Computed values

Crystal  Symmetry  System  Functional  Remark  Result
Zr3GeO8  I-42m, tetragonal  interstitial Ge  HSE06  -  transition level above valence band (+4/+2) 3.14 eV; transition level below conduction band (+4/+2) 2.58 eV; transition level above valence band (+2/0) 3.52 eV; transition level below conduction band (+2/0) 2.20 eV; transition level above valence band (0/-2) 4.51 eV; transition level below conduction band (0/-2) 1.21 eV
magnesium zinc telluride (Mg2ZnTe3)  Cc, monoclinic  Zn-site Li  r2SCAN+rVV10 with HSE06 band edges  further charges may be stable  transition level above valence band (0/-1) 0.46 eV; transition level below conduction band (0/-1) 2.47 eV
orthorhombic silver gallium sulfide  -  antisite S on the Ga sublattice  HSE06  further charges may be stable  transition level above valence band (+1/0) 0.50 eV; transition level below conduction band (+1/0) 1.88 eV; transition level above valence band (0/-1) 1.01 eV; transition level below conduction band (0/-1) 1.37 eV; transition level above valence band (-1/-3) 2.35 eV; transition level below conduction band (-1/-3) 0.03 eV
bismuth tungsten oxide (Bi6WO12)  R-3, rhombohedral  W-site vanadium  DD-RSH-CAM  -  transition level above valence band (-1/-2) 1.31 eV; transition level below conduction band (-1/-2) 2.53 eV
Cd2P6O17  P21/c, monoclinic  O-site F, reduced coordinates (0.27, 0.01, 0.34), position 4e  r2SCAN with HSE06 band edges  By its imaginary polar vibration the perfect crystal would distort at 0 K, and these numbers are for the undistorted form  transition level above valence band (+1/-1) 4.17 eV; transition level below conduction band (+1/-1) 2.27 eV
ordered Cd0.8Zn0.2Se  R3m, rhombohedral  Se vacancy defect, Wyckoff position 3a (0, 0, 0.45)  DD-RSH-CAM  further charges may be stable  transition level above valence band (+2/0) 1.70 eV; transition level below conduction band (+2/0) 0.38 eV
beta-gallium(II) sulfide  -  S-site N  HSE06  -  transition level above valence band (0/-1) 0.62 eV; transition level below conduction band (0/-1) 1.71 eV
GaPSeS3  P1  Ga vacancy  r2SCAN with HSE06 band edges  further charges may be stable  transition level above valence band (-2/-3) 2.10 eV; transition level below conduction band (-2/-3) 1.04 eV